Within harmonic transition-state theory on rev-vdW-DF2, the decomposition of surface-bound CH₂C(O)O to surface-bound CHC(O)O and hydrogen adatom on Mo(110) (remark: this method missed its lab check on barriers) is found to have a log10(kf/s⁻¹) at 200 °C of 3.8, a log10(kf/s⁻¹) at 300 °C of 5.6, a log10(kf/s⁻¹) at 400 °C of 6.8 and a log10(k_rev/s⁻¹) at 300 °C, per site at unit coverages of 3.9.
the surface reaction Ru(acac)3(ads) → Ru(acac)2(ads) + acac(ads) on Ru(0001) at an initial H coverage of 7.5 nm⁻² (1.59 nm² cell, acac: acetylacetonate) was studied in harmonic transition-state theory on RPBE//rev-vdW-DF2 (remark: DFT didn't follow the whole path; may be too fast, as any rise to the separated fragments isn't counted; the reactant is unbound in this method, so this means little), where its log10(kf/s⁻¹) at 200 °C equals 10.2, its log10(kf/s⁻¹) at 300 °C equals 10.6 and its log10(kf/s⁻¹) at 400 °C equals 11.0.
decomposition of adsorbed CF₃C(O)CO to adsorbed CF₃CO and adsorbed CO on the Rh(211) surface was studied in harmonic transition-state theory on optB88-vdW//rev-vdW-DF2 (remark: the same calculation in rev-vdW-DF2 missed its lab check on barriers), where its log10(kf/s⁻¹) at 200 °C equals 8.3, its log10(kf/s⁻¹) at 300 °C equals 9.1, its log10(kf/s⁻¹) at 400 °C equals 9.7 and its log10(k_rev/s⁻¹) at 300 °C, per site at unit coverages equals -1.8.
the reaction Ir(MeCp)(chd)* → Ir(cyclo[C(CH2)CHCHCHCH])(chd)* + H* on Ir(111) precovered with 5.6 NH per nm² (1.61 nm² cell, chd: 1,3-cyclohexadiene) was studied in harmonic transition-state theory on RPBE//rev-vdW-DF2 (remark: the layer has a lower arrangement that the search missed; the barrier may be too high, as the path starts above the reactants' lowest state; the search may have missed a lower arrangement of the layer; may be too fast, as any rise to the separated fragments isn't counted; the reactant is unbound in this method, so this means little), where its log10(kf/s⁻¹) at 200 °C equals -0.4, its log10(kf/s⁻¹) at 300 °C equals 1.9 and its log10(kf/s⁻¹) at 400 °C equals 3.5.